1. wurtzite ZnO (P6₃mc), silver–silicon complex (Ag_Zn–Si_Zn), charge +2, spin 1/2, about C1 symmetry, nucleus: Zn with 4 O at 1.96 to 2.02 Å, 2.95 Å from the atom with the most spin: PBEsol on HSE06 geometries quadrupole coupling eQVzz/h of ⁶⁷Zn 9.30 MHz, net spin on the atom (in its Voronoi cell) 0.011 electrons